DFT results

| formula | symmetry | method | result |
|---|---|---|---|
| rhombohedral neodymium gallium borate | R32 | r2SCAN | lattice thermal conductivity along the a axis at 300 K from the Boltzmann transport equation with r2SCAN 4.85 W/(m·K); component of the lattice thermal conductivity tensor along b at 300 K (DFT-r2SCAN, BTE) 4.85 W/(m·K); lattice thermal conductivity along the c axis at 300 K (BTE, r2SCAN) 5.51 W/(m·K); thermal-conductivity-weighted median phonon mean free path at 300 K from r2SCAN BTE calculations 14.0 nm; directionally averaged lattice thermal conductivity κl at 300 K for a monoisotopic composition (Peierls–Boltzmann equation, r2SCAN) 5.15 W/(m·K); τ_4ph⁻¹/τ_tot⁻¹ for heat-carrying modes (r2SCAN-BTE, T = 300 K) 17.7 % |
| hexagonal PtSn(11-20) surface | - | r2SCAN | E_surf 1.2 J m⁻² |
| Cu2ZnGeTe4 | I-42m | r2SCAN | mean atomic volume 27 Å³ per atom |
| monoclinic Ni11NbO8(BO3)4 | C2/c | Boltzmann equation in r2SCAN+U | coherence fraction κC/κL at 300 K (r2SCAN+U, BTE) 8.26 %; average frequency-normalised phonon broadening at 300 K at the r2SCAN+U level 1.4 % |